{"formula": "hydroxylated (-111) surface of monoclinic ZrO2 with 4.5 bridging OH groups per nm²", "case": "surface Zr atom (bonded to 6 O, and to Br of the adsorbate; 1.7 Å below the adsorbate-free surface's top heavy atom) beside reacted HBr (split into Br (on Zr) and H (on O)), adsorbed at a surface density of 0.75 × 10¹⁴ per cm²", "xc": "HSE06 ΔSCF on r²SCAN+rVV10 geometries", "remark": "its lab check passed, but had no case like this; its calibration, in a metal, may not carry over; other products may be lower; less sure for a transition metal in a compound", "BE(Zr 3d5/2) relative to E_vac of the surface prior to adsorption (single-line experimental calibration) [eV]": 186.22}